Computed values

| Formula | Case | Functional | Remark | Result |
|---|---|---|---|---|
| initially bare monoclinic HfO2(-111), then modified (added HCl: 3.1 per nm²) | recoil ejection of Cl from the surface, kick along the outward normal to the Cl atom, which has 1 Cl-Hf bond to the surface and is outermost, 1.31 nm² cell at 0 K | HSE06 on r2SCAN geometries | not checked against measurements | E_removal (neutral Cl to infinite separation, unrelaxed) 5.58 eV |
| dissociation of NbOBr3 into NbBr3 and O in the gas phase | - | CCSD(T)//ωB97X-D3(BJ) | not checked against measurements; some of this molecule's thresholds have a large triples correction | bond cleavage energy at 0 K 7.64 eV |
| (101)-oriented α-cristobalite SiO2 with 4.9 single surface silanol groups per square nanometer | etch step (*O)3Ti(OH) + HCl(g) → (*O)3TiCl + H2O(g) (HCl replacing OH; Ti in place of the reacting Si atom), 1.63 nm² cell | rev-vdW-DF2//r2SCAN+rVV10 | not checked against measurements | ΔE_ads prior to reaction (< 0 when bound) -0.39 eV; ΣE(isolated products) − ΣE(isolated reactants) -0.23 eV; ΔE (separated reactants → adsorbed products) -0.81 eV; E_des of the gaseous product 0.58 eV |
| a regular Si-Si bond with added 2 F near the interface of SiO2 on Si(001) | 0.2 Å into the amorphous SiO2 from interface 2 | hybrid DFT (HSE06) | one site in one model | total spin moment in charge state 0 0.00 μ_B |
| gaseous Hf(NMe2)2(OH)2 | name: bis(dimethylamido)dihydroxohafnium | B2GP-PLYP-D3(BJ)//ωB97X-D3(BJ) | not checked against measurements | VIE 7.56 eV; adiabatic ionisation energy 7.08 eV |
| N-doped amorphous In-Ga-O (one N_O, In:Ga = 2:1) | at an O site originally bonded to In at 2.12 Å, In at 2.15 Å, In at 2.24 Å, In at 2.26 Å | DFT (r2SCAN) | a learned potential made the glass; not checked against measurements, and a related check on crystals missed; one site in one model | (1+/1-) level relative to the valence band maximum 1.16 eV |
| pristine W(110) | reaction Mo(CO)6 → Mo(CO)5* + CO* at a full inhibitor layer of aniline (bound by aniline → C6H6N* + ½ H2; 2.0 per nm²), 1.48 nm² cell, gas at 10 Pa | transition-state theory on r2SCAN+rVV10 | not checked against measurements; an upper limit; with estimated vibrations | log10 of the reaction probability per surface collision at 250 °C 0.0 |
| gaseous BMe(AsH3) | name: (arsine)(methyl)boron | binary-encounter-Bethe (BEB) theory on Hartree-Fock orbitals with an ωB97M-V threshold | not checked against measurements; a ground state's spin is unsure | total electron impact ionisation cross-section at 8 eV 0.0423 Å²; total electron impact ionisation cross-section at 10 eV 0.638 Å²; total electron impact ionisation cross-section at 12 eV 1.35 Å²; total electron impact ionisation cross-section at 15 eV 2.66 Å²; total electron impact ionisation cross-section at 20 eV 5.27 Å²; total electron impact ionisation cross-section at 30 eV 8.56 Å² |